Computed values

## added sulfur atom in amorphous WN, most favorable site in a single supercell, 2.33, 2.39, 2.46 and 2.68 Å from nearby W atoms, zero-point energy not included
RPBE on rescaled r²SCAN geometries results
remark: not checked against measurements; the glass itself settled at a site, which makes this unsure; a most stable site has a host atom moved to another place, and a lower one may have been missed; a learned potential made the glass
ΔE$_{sol}$ per atom from triplet S$_2$(g) at the lowest-energy site: -0.51 eV